Relaxed structures from a DFT study of these cases:
- N on C's site with added H near the interface of nitrided SiO2 on the polar faces of 4H-SiC
- N on C's site near the interface of nitrided SiO2 on the polar faces of 4H-SiC

They can include metastable forms and reference structures, such as a clean host or a free molecule. Learned potentials proposed many of the starting structures, and made any amorphous part.

A periodic cell (C82H4N14O62Si122), relaxed in r2SCAN:
284
Lattice="11.0972 0 0 -0.4268 11.089 0 -0.4669 -0.38 26.8402" pbc="T T T"
C 7.995 0.718 0.546
C 2.035 2.078 0.718
C 3.293 7.304 0.705
C 0.214 7.969 0.697
C 10.137 2.958 0.801
C 6.349 6.532 0.764
N 5.015 1.396 0.926
C 1.224 5.077 0.868
N 8.384 8.804 0.891
N 5.415 9.583 0.869
N 2.459 10.268 0.946
N 10.552 10.989 0.901
N 7.105 3.627 0.976
N 4.203 4.303 0.978
N 9.26 5.843 1.011
Si 9.738 1.154 1.311
Si 5.036 7.869 1.285
Si 2.002 8.569 1.338
Si 10.055 9.308 1.304
Si 7.113 10.025 1.257
Si 1.586 0.343 1.365
Si 6.691 1.921 1.353
Si 3.767 2.607 1.366
Si 0.772 3.351 1.43
Si 8.786 4.155 1.437
Si 5.852 4.794 1.445
Si 2.953 5.531 1.435
Si 8.058 7.094 1.409
Si 4.149 10.776 1.364
Si -0.148 6.268 1.474
C 9.694 1.154 3.215
C 6.721 1.876 3.244
C 5.005 7.789 3.201
C 2.003 8.515 3.233
C 10.136 9.258 3.215
C 7.14 10.047 3.186
C 1.589 0.398 3.253
C 3.723 2.61 3.263
C 0.756 3.353 3.297
C 8.843 4.107 3.303
C 5.867 4.845 3.31
C 2.893 5.58 3.301
C -0.108 6.305 3.323
C 7.991 7.074 3.284
C 4.154 10.752 3.25
Si 8.848 10.508 3.847
Si 6.29 0.16 3.878
Si 3.299 0.889 3.893
Si 0.31 1.625 3.888
Si 8.418 2.373 3.893
Si 5.437 3.106 3.905
Si 2.464 3.846 3.92
Si 10.558 4.579 3.929
Si 7.568 5.345 3.929
Si 4.594 6.079 3.912
Si 1.603 6.803 3.912
Si 9.702 7.556 3.909
Si 6.71 8.315 3.862
Si 3.724 9.024 3.862
Si 0.734 9.759 3.875
C 6.294 0.16 5.777
C 3.305 0.893 5.786
C 0.312 1.629 5.779
C 8.426 2.372 5.786
C 5.444 3.11 5.795
C 2.46 3.851 5.805
C 10.562 4.588 5.809
C 7.57 5.34 5.81
C 4.592 6.077 5.802
C 1.602 6.807 5.801
C 9.702 7.555 5.795
C 6.708 8.3 5.771
C 3.73 9.023 5.765
C 0.742 9.758 5.771
C 8.848 10.504 5.752
Si 1.596 0.394 6.396
Si 9.703 1.134 6.397
Si 6.723 1.881 6.42
Si 3.74 2.617 6.42
Si 0.747 3.354 6.418
Si 8.848 4.101 6.416
Si 5.865 4.837 6.431
Si 2.887 5.579 6.425
Si -0.112 6.322 6.417
Si 7.992 7.068 6.417
Si 5.007 7.8 6.418
Si 2.028 8.533 6.408
Si 10.129 9.281 6.4
Si 7.143 10.018 6.401
Si 4.161 10.749 6.401
C 1.602 0.394 8.274
C 9.705 1.134 8.28
C 6.728 1.886 8.312
C 3.746 2.62 8.303
C 0.749 3.358 8.301
C 8.847 4.107 8.291
C 5.863 4.832 8.322
C 2.886 5.575 8.309
C -0.114 6.333 8.298
C 7.993 7.063 8.307
C 5.003 7.79 8.312
C 2.034 8.536 8.296
C 10.13 9.289 8.286
C 7.144 10.014 8.295
C 4.167 10.748 8.292
Si -0.101 -0.079 8.922
Si 8.004 0.647 8.935
Si 5.021 1.383 8.936
Si 2.043 2.107 8.907
Si 10.115 2.864 8.895
Si 1.174 5.105 8.918
Si 9.278 5.826 8.936
Si 6.286 6.559 8.943
Si 0.319 8.069 8.913
Si 8.427 8.79 8.929
Si 5.438 9.509 8.936
Si 2.459 10.263 8.921
Si 7.157 3.614 8.959
Si 4.156 4.344 8.966
Si 3.294 7.292 8.96
C -0.091 -0.068 10.821
C 8.008 0.643 10.832
C 5.028 1.376 10.83
C 2.049 2.1 10.778
C 10.11 2.859 10.755
C 1.155 5.121 10.795
C 9.288 5.834 10.834
C 6.285 6.549 10.835
C 0.32 8.105 10.796
C 8.429 8.793 10.823
C 5.432 9.485 10.834
C 2.467 10.26 10.808
C 7.177 3.621 10.867
C 4.152 4.34 10.882
C 3.272 7.276 10.883
Si 0.731 3.358 11.27
Si 9.726 1.157 11.444
Si -0.102 6.398 11.407
Si 7.994 7.063 11.437
Si 2.011 8.554 11.448
Si 10.129 9.318 11.447
Si 7.133 10.006 11.449
Si 4.171 10.733 11.446
Si 1.623 0.39 11.469
Si 6.733 1.887 11.454
Si 3.733 2.595 11.462
Si 8.921 4.097 11.504
Si 5.876 4.831 11.498
Si 2.825 5.535 11.545
Si 4.992 7.745 11.475
C 0.765 3.221 13.01
C -0.204 6.562 13.248
N 2.021 8.671 13.21
C 9.742 1.158 13.338
C 6.727 1.877 13.324
H 10.227 5.694 13.335
C 7.969 7.074 13.306
C 7.117 9.995 13.336
C 4.173 10.669 13.345
C 1.652 0.315 13.427
C 3.762 2.526 13.36
C 5.897 4.827 13.411
C 4.928 7.689 13.378
C 10.12 9.379 13.358
C 8.971 4.065 13.463
C 2.776 5.399 13.5
Si 3.647 8.941 13.85
Si 6.278 0.147 13.947
Si 0.428 1.637 13.899
Si 2.297 3.546 13.936
Si 9.622 7.71 13.922
Si 8.804 10.57 13.937
Si 3.372 0.818 13.992
Si 8.448 2.362 13.952
Si 5.46 3.107 13.999
Si 7.663 5.337 13.958
Si 6.653 8.258 13.961
Si 0.767 9.679 13.989
Si 4.505 5.94 14.081
Si -0.142 4.048 14.409
Si 1.183 5.976 14.36
C 0.906 2.744 15.349
H 6.647 8.261 15.443
O 3.421 8.731 15.447
O 3.656 0.91 15.622
O 8.411 2.179 15.592
O 7.859 5.496 15.579
O 8.555 10.725 15.576
N 6.312 0.397 15.693
O 4.546 5.682 15.727
N 9.49 7.774 15.655
N 0.772 9.278 15.716
N 5.371 3.09 15.762
N 1.52 6.598 15.96
Si 7.932 0.74 16.2
Si 2.102 8.243 16.236
Si 5.059 1.442 16.293
H 0.99 2.561 16.418
Si 8.899 6.365 16.456
Si 5.006 4.485 16.748
Si -0.6 8.755 16.666
O 10.203 5.417 16.835
Si 0.487 6.185 17.292
O 6.104 5.162 17.749
O 8.12 6.887 17.748
O -0.03 7.667 17.748
O 7.918 0.851 17.779
O 3.902 3.912 17.836
O 2.574 8.303 17.768
O 9.883 9.771 17.762
O 4.894 1.495 17.909
Si 6.812 6.378 18.544
Si 3.973 2.562 18.744
O 1.072 5.601 18.694
O 5.838 7.661 18.724
O 0.169 0.743 18.932
O 2.484 1.963 18.925
O 1.923 10.381 19.169
Si 9.99 10.468 19.215
Si 7.593 0.335 19.264
Si 2.394 8.834 19.274
O 5.949 10.348 19.293
Si 1.678 0.726 19.535
Si 5.443 8.861 19.741
O 8.501 10.674 19.735
O 7.408 5.855 19.947
O 3.849 8.851 19.968
O 7.43 1.677 20.144
Si 0.633 6.38 20.083
O 1.388 7.834 20.075
O 4.582 2.761 20.219
O 10.095 6.249 20.159
O -0.395 9.807 20.558
O 8.891 3.885 20.813
Si 8.765 5.516 20.759
O 6.131 8.494 21.149
O 1.512 0.787 21.16
Si 7.901 2.697 21.32
O 1.162 5.668 21.435
Si 5.101 2.607 21.737
Si 0.215 10.657 21.825
O 6.523 3.378 21.86
O 5.423 1.073 22.172
O 7.59 10.432 22.154
O 8.553 6.067 22.252
O 8.632 1.853 22.498
Si 6.588 9.221 22.501
O 10.524 0.088 22.735
O 3.972 3.138 22.75
O 1.226 9.88 22.829
Si 8.964 0.343 22.99
Si 1.28 5.796 23.035
O 5.324 9.822 23.302
O 7.339 8.151 23.403
Si 7.715 6.599 23.501
O 2.347 6.929 23.461
Si 5.27 0.247 23.558
O 1.816 4.383 23.578
O 6.379 5.702 23.677
O -0.111 6.156 23.757
O 3.704 0.22 23.872
Si 3.178 3.67 24.044
Si 2.019 10.356 24.171
O 8.618 0.025 24.558
O 4.588 7.328 24.712
O 6.131 0.894 24.792
O 4.188 4.687 24.792
Si 5.286 5.866 24.844
O 8.616 6.555 24.824
Si 2.991 7.534 24.806
O 2.566 9.066 24.951
O 1.492 0.139 25.133
O 2.655 2.53 25.066
Si 10.107 6.072 25.113
O -0.049 2.18 25.209
O 8.275 2.38 25.349
Si 7.602 0.88 25.511
O 9.973 4.487 25.466
Si 1.424 1.663 25.684
Si 9.737 2.927 25.824
O 2.525 6.708 26.131
O -0.296 7.167 26.129
O 6.13 5.866 26.215
H 0.802 4.706 26.618

A periodic cell (C82H4N14O62Si122, charge +1, net moment 1 μB), relaxed in r2SCAN:
284
Lattice="11.0972 0 0 -0.4268 11.089 0 -0.4669 -0.38 26.8402" pbc="T T T"
C 7.98 0.698 0.537
C 2.025 2.054 0.703
C 6.341 6.507 0.744
C 3.284 7.282 0.687
C 0.207 7.944 0.68
C 10.128 2.932 0.784
N 5.002 1.37 0.912
C 1.214 5.051 0.851
N 8.372 8.78 0.875
N 5.402 9.56 0.854
N 2.447 10.243 0.93
N 10.541 10.965 0.884
N 7.092 3.599 0.959
N 4.191 4.276 0.961
N 9.249 5.817 0.995
Si 7.1 10.002 1.237
Si 1.574 0.318 1.343
Si 9.726 1.129 1.291
Si 6.676 1.895 1.339
Si 3.755 2.581 1.347
Si 5.026 7.846 1.263
Si 1.992 8.545 1.321
Si 10.043 9.283 1.28
Si 4.136 10.751 1.345
Si 0.762 3.325 1.41
Si 8.774 4.128 1.413
Si 5.84 4.768 1.42
Si 2.943 5.507 1.411
Si 8.047 7.07 1.388
Si -0.16 6.243 1.451
C 1.576 0.37 3.236
C 9.68 1.125 3.198
C 6.705 1.849 3.232
C 3.711 2.582 3.248
C 4.992 7.765 3.182
C 1.991 8.49 3.219
C 10.122 9.232 3.197
C 7.124 10.021 3.171
C 4.139 10.726 3.237
C 0.743 3.324 3.279
C 8.828 4.078 3.284
C 5.853 4.818 3.289
C 2.881 5.554 3.281
C -0.121 6.278 3.303
C 7.977 7.049 3.265
Si 6.695 8.291 3.839
Si 3.71 8.998 3.843
Si 8.832 10.48 3.825
Si 6.272 0.132 3.862
Si 3.284 0.861 3.876
Si 0.296 1.593 3.864
Si 8.403 2.342 3.869
Si 5.422 3.081 3.885
Si 2.452 3.819 3.895
Si 10.544 4.551 3.901
Si 7.553 5.319 3.902
Si 4.584 6.055 3.884
Si 1.59 6.777 3.886
Si 9.687 7.53 3.883
Si 0.719 9.731 3.854
C 8.829 10.472 5.736
C 6.271 0.129 5.771
C 3.286 0.864 5.778
C 0.295 1.59 5.76
C 8.406 2.336 5.766
C 5.427 3.084 5.781
C 2.445 3.823 5.783
C 10.545 4.556 5.783
C 7.554 5.313 5.787
C 4.583 6.055 5.775
C 1.587 6.78 5.778
C 9.684 7.527 5.772
C 6.689 8.276 5.752
C 3.713 8.996 5.755
C 0.724 9.727 5.758
Si 1.578 0.359 6.381
Si 9.685 1.099 6.374
Si 6.702 1.85 6.399
Si 3.722 2.591 6.398
Si 0.73 3.316 6.376
Si 8.829 4.066 6.376
Si 5.85 4.814 6.404
Si 2.881 5.555 6.383
Si -0.131 6.293 6.375
Si 7.971 7.044 6.384
Si 4.992 7.774 6.396
Si 2.011 8.504 6.385
Si 10.109 9.251 6.378
Si 7.124 9.99 6.385
Si 4.138 10.72 6.394
C 1.58 0.353 8.276
C 9.684 1.094 8.264
C 6.701 1.852 8.299
C 3.725 2.595 8.289
C 0.729 3.311 8.257
C 8.821 4.065 8.251
C 5.846 4.811 8.305
C 2.888 5.556 8.264
C -0.135 6.297 8.265
C 7.967 7.042 8.278
C 4.988 7.767 8.303
C 2.015 8.504 8.288
C 10.107 9.256 8.275
C 7.122 9.985 8.289
C 4.135 10.718 8.304
Si 1.181 5.056 8.816
Si -0.124 -0.117 8.917
Si 7.981 0.619 8.919
Si 4.992 1.358 8.927
Si 2.025 2.07 8.881
Si 10.091 2.827 8.85
Si 7.129 3.581 8.925
Si 4.142 4.319 8.938
Si 9.233 5.785 8.863
Si 6.269 6.537 8.93
Si 3.282 7.269 8.93
Si 0.299 8.041 8.878
Si 8.406 8.76 8.915
Si 5.417 9.486 8.93
Si 2.427 10.222 8.934
C 10.085 2.826 10.713
C 1.195 5.058 10.668
C -0.118 -0.115 10.835
C 7.981 0.621 10.825
C 4.984 1.359 10.831
C 2.029 2.061 10.76
C 7.139 3.587 10.832
C 9.227 5.781 10.756
C 6.273 6.537 10.84
C 0.294 8.05 10.791
C 8.412 8.764 10.823
C 5.41 9.473 10.84
C 4.14 4.326 10.866
C 3.265 7.262 10.873
C 2.42 10.209 10.874
Si -0.123 6.269 11.105
Si 0.718 3.329 11.174
Si 9.702 1.13 11.427
Si 6.695 1.862 11.438
Si 8.871 4.055 11.439
Si 7.993 7.037 11.434
Si 7.117 9.988 11.446
Si 4.142 10.719 11.449
Si 1.581 0.379 11.487
Si 3.696 2.593 11.462
Si 5.867 4.812 11.482
Si 2.825 5.529 11.489
Si 4.984 7.742 11.479
Si 1.977 8.48 11.456
Si 10.108 9.261 11.461
H -0.111 6.175 12.797
C 0.711 3.358 12.914
C 9.724 1.149 13.331
C 6.674 1.866 13.311
C 8.009 7.042 13.314
C 7.108 9.99 13.341
C 4.121 10.692 13.345
C 3.682 2.602 13.378
C 8.907 4.039 13.378
C 5.905 4.822 13.405
C 4.941 7.709 13.408
N 1.958 8.471 13.375
C 10.127 9.263 13.39
C 1.599 0.38 13.48
C 2.8 5.51 13.461
Si 0.355 1.806 13.899
Si 8.399 2.339 13.929
Si 2.201 3.705 13.922
Si 3.688 8.979 13.919
Si 6.252 0.144 13.957
Si 3.332 0.878 14.013
Si 5.421 3.116 14.003
Si 7.671 5.319 13.958
C -0.158 6.204 13.989
Si 6.69 8.251 13.972
Si 8.801 10.537 13.951
Si -0.391 4.316 14.068
Si 4.556 5.947 14.069
Si 9.639 7.584 14.09
Si 0.697 9.737 14.078
Si 1.587 6.662 14.28
C 0.733 3.186 15.25
H 6.677 8.236 15.451
O 3.433 8.955 15.515
O 3.635 0.951 15.635
O 8.383 2.175 15.569
O 7.99 5.466 15.57
O 8.551 10.73 15.584
N 6.292 0.396 15.699
O 4.564 5.677 15.706
N 5.372 3.095 15.763
N 9.412 7.856 15.775
N 0.728 9.403 15.797
N 1.75 6.825 16.009
Si 7.916 0.741 16.211
Si 5.049 1.458 16.313
H 0.742 3.104 16.336
Si 2.14 8.496 16.38
Si 8.984 6.347 16.503
Si 10.453 8.821 16.744
Si 5.02 4.492 16.752
O 10.379 5.505 16.784
Si 0.632 6.302 17.268
O 6.132 5.168 17.728
O 7.904 0.858 17.786
O 3.916 3.937 17.839
O 8.222 6.759 17.83
O 0.068 7.756 17.755
O 4.884 1.516 17.926
O 2.614 8.638 17.881
O 9.787 9.769 17.857
Si 6.862 6.334 18.58
O 1.187 5.704 18.674
O 5.944 7.662 18.726
Si 4.014 2.613 18.789
O 0.337 0.687 18.861
O 2.53 2.048 19.058
Si 7.632 0.402 19.31
Si 10.041 10.53 19.259
O 6.06 10.333 19.363
Si 2.49 8.931 19.46
O 2.132 10.501 19.56
Si 1.738 0.806 19.675
O 9.034 -0.177 19.821
Si 5.559 8.832 19.787
O 7.424 5.787 19.983
O 7.418 1.765 20.148
O 10.146 6.249 20.144
Si 0.688 6.419 20.086
O 1.441 7.881 20.125
O 3.972 8.78 20.062
O 4.691 2.851 20.223
O -0.36 9.841 20.583
Si 8.814 5.534 20.786
O 8.954 3.908 20.9
O 6.263 8.424 21.173
O 1.357 0.935 21.256
Si 7.944 2.719 21.367
O 1.205 5.673 21.42
Si 5.155 2.635 21.757
O 6.579 3.389 21.95
Si 0.207 10.688 21.874
O 5.444 1.082 22.146
O 8.584 6.173 22.24
O 7.59 10.429 22.16
O 8.685 1.826 22.5
Si 6.612 9.206 22.529
O 3.989 3.132 22.745
O 10.519 -0.007 22.836
O 1.285 9.905 22.794
Si 8.967 0.316 23.019
Si 1.302 5.791 23.024
O 5.302 9.815 23.246
Si 5.278 0.247 23.525
Si 7.729 6.626 23.513
O 2.357 6.934 23.451
O 7.341 8.182 23.498
O 1.835 4.378 23.565
O 6.396 5.718 23.655
O -0.099 6.136 23.738
O 3.718 0.242 23.857
Si 3.191 3.661 24.039
Si 2.05 10.361 24.158
O 8.598 -0.003 24.579
O 4.6 7.32 24.711
O 6.128 0.88 24.772
O 4.206 4.679 24.782
Si 5.302 5.86 24.825
O 8.63 6.526 24.83
Si 3.004 7.533 24.795
O 2.598 9.071 24.936
O 1.508 0.126 25.12
O 2.654 2.528 25.063
Si 10.124 6.046 25.096
O -0.054 2.152 25.193
O 8.266 2.364 25.336
Si 7.587 0.868 25.509
O 9.986 4.461 25.451
Si 1.424 1.65 25.667
Si 9.734 2.904 25.804
O 2.52 6.703 26.112
O -0.283 7.141 26.114
O 6.143 5.848 26.199
H 0.793 4.678 26.601

A periodic cell (C82H4N14O62Si122), relaxed in r2SCAN:
284
Lattice="11.0972 0 0 -0.4268 11.089 0 -0.4669 -0.38 26.8402" pbc="T T T"
C 7.992 0.714 0.538
C 2.03 2.076 0.716
C 3.288 7.303 0.709
C 0.208 7.97 0.705
C 10.132 2.955 0.798
C 6.345 6.53 0.765
N 5.011 1.394 0.922
C 1.219 5.077 0.865
N 8.381 8.802 0.89
N 5.411 9.581 0.867
N 2.455 10.266 0.946
N 10.548 10.987 0.9
N 7.101 3.626 0.972
N 4.199 4.302 0.975
N 9.257 5.843 1.011
Si 9.733 1.151 1.306
Si 6.688 1.918 1.345
Si 5.032 7.869 1.284
Si 1.998 8.569 1.34
Si 10.05 9.307 1.306
Si 7.11 10.023 1.253
Si 1.582 0.341 1.362
Si 3.763 2.605 1.361
Si 0.767 3.35 1.424
Si 8.782 4.153 1.432
Si 5.848 4.793 1.441
Si 2.948 5.53 1.432
Si 8.055 7.094 1.408
Si 4.145 10.774 1.361
Si -0.152 6.268 1.475
C 1.584 0.395 3.25
C 9.69 1.15 3.211
C 6.719 1.873 3.238
C 5.001 7.788 3.2
C 1.999 8.514 3.234
C 10.132 9.257 3.216
C 7.138 10.044 3.183
C 4.151 10.749 3.247
C 3.72 2.608 3.257
C 0.752 3.352 3.291
C 8.839 4.105 3.299
C 5.863 4.843 3.305
C 2.889 5.579 3.298
C -0.112 6.304 3.323
C 7.988 7.073 3.282
Si 8.845 10.504 3.846
Si 6.287 0.157 3.872
Si 3.296 0.886 3.887
Si 0.306 1.623 3.88
Si 8.415 2.37 3.887
Si 5.435 3.104 3.896
Si 2.461 3.844 3.913
Si 10.555 4.578 3.924
Si 7.565 5.344 3.923
Si 4.591 6.078 3.906
Si 1.599 6.803 3.911
Si 9.698 7.555 3.909
Si 6.707 8.313 3.86
Si 3.719 9.022 3.862
Si 0.729 9.756 3.874
C 6.292 0.155 5.77
C 3.301 0.89 5.779
C 0.308 1.627 5.77
C 8.424 2.369 5.78
C 5.443 3.108 5.785
C 2.457 3.851 5.797
C 10.559 4.587 5.804
C 7.568 5.34 5.803
C 4.59 6.078 5.793
C 1.598 6.807 5.8
C 9.7 7.553 5.795
C 6.706 8.297 5.77
C 3.723 9.02 5.769
C 0.737 9.753 5.77
C 8.848 10.496 5.753
Si 1.589 0.391 6.384
Si 9.701 1.126 6.389
Si 6.721 1.875 6.408
Si 3.739 2.616 6.405
Si 0.746 3.352 6.406
Si 8.845 4.101 6.406
Si 5.862 4.838 6.418
Si 2.886 5.579 6.416
Si -0.116 6.321 6.413
Si 7.991 7.064 6.418
Si 5.004 7.799 6.415
Si 2.02 8.53 6.416
Si 10.13 9.274 6.409
Si 7.141 10.014 6.4
Si 4.159 10.748 6.394
C 1.592 0.391 8.257
C 9.704 1.119 8.269
C 6.725 1.879 8.298
C 3.746 2.621 8.284
C 0.747 3.356 8.288
C 8.843 4.107 8.28
C 5.86 4.835 8.307
C 2.889 5.58 8.297
C -0.116 6.328 8.293
C 7.997 7.058 8.311
C 5.004 7.791 8.309
C 2.022 8.536 8.314
C 10.134 9.274 8.306
C 7.143 10.008 8.294
C 4.166 10.749 8.282
Si -0.1 -0.091 8.928
Si 8.001 0.642 8.927
Si 5.016 1.385 8.924
Si 2.047 2.097 8.878
Si 10.105 2.852 8.864
Si 7.146 3.609 8.931
Si 4.155 4.345 8.947
Si 1.177 5.111 8.896
Si 9.287 5.822 8.94
Si 6.287 6.56 8.939
Si 8.426 8.785 8.937
Si 5.435 9.512 8.934
Si 2.454 10.277 8.909
Si 3.297 7.298 8.958
Si 0.312 8.041 8.955
C 2.057 2.086 10.74
C 10.095 2.844 10.714
C -0.092 -0.09 10.838
C 8.003 0.641 10.825
C 5.018 1.387 10.818
C 7.154 3.613 10.825
C 1.177 5.113 10.762
C 9.302 5.818 10.85
C 6.291 6.553 10.832
C 8.43 8.785 10.831
C 5.429 9.497 10.834
C 2.458 10.294 10.783
C 4.153 4.346 10.858
C 3.277 7.295 10.878
C 0.313 8.039 10.878
Si 0.741 3.339 11.15
Si 9.723 1.147 11.434
Si 6.721 1.886 11.435
Si 3.722 2.607 11.45
Si 8.88 4.076 11.438
Si 8.005 7.054 11.443
Si 2.018 8.597 11.433
Si 7.135 10.005 11.45
Si 4.163 10.751 11.441
Si 1.61 0.41 11.489
Si 5.874 4.832 11.473
Si 2.842 5.551 11.513
Si -0.079 6.29 11.518
Si 4.998 7.759 11.475
Si 10.131 9.284 11.478
C 0.734 3.301 12.874
N 2.071 8.924 13.125
C 9.733 1.156 13.333
C 6.704 1.89 13.305
C 8.005 7.051 13.309
C 7.129 10.001 13.338
C 4.182 10.733 13.343
C 3.713 2.574 13.356
C 8.9 4.043 13.361
C 5.906 4.829 13.384
C 2.843 5.403 13.449
C 4.94 7.717 13.381
C 10.145 9.283 13.387
C 1.595 0.426 13.516
C -0.103 6.22 13.489
Si 6.286 0.169 13.941
Si 0.356 1.817 13.902
Si 8.417 2.349 13.924
Si 2.235 3.651 13.872
Si -0.387 4.338 13.897
Si 7.652 5.324 13.928
Si 3.68 9.024 13.868
Si 8.828 10.534 13.95
Si 3.354 0.871 14.005
Si 5.434 3.123 13.986
Si 9.695 7.552 13.988
Si 6.687 8.259 13.964
Si 0.769 9.724 14.02
Si 4.552 5.95 14.055
Si 1.534 6.312 14.398
H 2.094 7.62 14.428
C 0.74 3.272 15.195
H 6.682 8.253 15.445
O 3.466 8.81 15.477
O 3.657 0.955 15.63
O 8.409 2.188 15.563
O 7.874 5.432 15.551
O 8.568 10.729 15.581
N 6.321 0.412 15.685
N 5.375 3.105 15.747
O 4.569 5.692 15.702
N 9.495 7.695 15.696
N 0.797 9.143 15.708
N 1.594 6.352 16.13
Si 7.943 0.75 16.191
Si 2.158 8.089 16.185
Si 5.073 1.46 16.29
H 0.734 3.246 16.285
Si 8.9 6.279 16.477
Si 4.989 4.487 16.739
Si -0.553 8.643 16.694
O 10.182 5.317 16.855
Si 0.474 6.034 17.369
O 2.6 8.22 17.74
O 7.932 0.871 17.768
O 3.871 3.9 17.807
O 6.074 5.145 17.764
O 8.11 6.813 17.755
O -0.02 7.543 17.775
O 9.937 9.689 17.765
O 4.922 1.515 17.905
Si 6.791 6.358 18.558
Si 3.956 2.554 18.725
O 5.835 7.656 18.706
O 1.009 5.472 18.797
O 0.153 0.703 18.926
O 2.486 1.907 18.878
O 1.888 10.318 19.102
Si 7.595 0.315 19.239
Si 2.39 8.778 19.226
O 5.935 10.346 19.249
Si 9.992 10.415 19.205
Si 1.678 0.672 19.492
Si 5.43 8.862 19.712
O 8.488 10.612 19.685
O 3.838 8.846 19.942
O 7.372 5.859 19.977
O 7.437 1.642 20.143
Si 0.602 6.354 20.122
O 1.394 7.788 20.06
O 4.54 2.765 20.21
O 10.059 6.269 20.199
O -0.409 9.775 20.567
O 8.87 3.873 20.785
Si 8.739 5.504 20.772
O 1.544 0.735 21.122
O 6.127 8.514 21.12
Si 7.887 2.685 21.304
O 1.127 5.659 21.48
Si 5.076 2.61 21.725
O 6.505 3.371 21.829
Si 0.218 10.642 21.812
O 7.608 10.431 22.137
O 5.399 1.077 22.164
O 8.541 6.007 22.283
O 8.615 1.859 22.499
Si 6.595 9.224 22.474
O 10.533 0.12 22.707
O 3.958 3.154 22.747
O 1.211 9.869 22.839
Si 8.971 0.35 22.976
Si 1.262 5.796 23.07
O 5.336 9.825 23.285
O 7.342 8.142 23.365
Si 5.265 0.243 23.547
Si 7.701 6.589 23.506
O 2.34 6.926 23.475
O 1.798 4.384 23.619
O 6.358 5.703 23.681
O -0.127 6.171 23.783
O 3.701 0.204 23.872
Si 3.17 3.67 24.052
Si 2.01 10.35 24.173
O 8.624 0.026 24.545
O 4.58 7.331 24.732
O 6.131 0.888 24.78
O 4.178 4.686 24.804
O 8.592 6.566 24.839
Si 2.982 7.535 24.817
Si 5.273 5.867 24.852
O 2.554 9.065 24.964
O 1.484 0.138 25.133
O 2.661 2.517 25.067
Si 10.082 6.078 25.129
O -0.049 2.189 25.208
O 8.271 2.375 25.345
Si 7.603 0.874 25.498
O 9.952 4.489 25.471
Si 1.421 1.662 25.682
Si 9.73 2.926 25.82
O 2.511 6.706 26.138
O -0.312 7.17 26.14
O 6.126 5.862 26.218
H 0.796 4.708 26.615
